First-principles data

crystal	space group	case	method	result
Pb2ZrTiO6	Pmm2	-	revTPSS	calculated E_gap 2.4 eV
SbB2N3	P3m1	on the lattice of AlB2N3	DFT (LDA)	average DOS within approximately ±0.4 eV of the Fermi level 0.102 states/eV per atom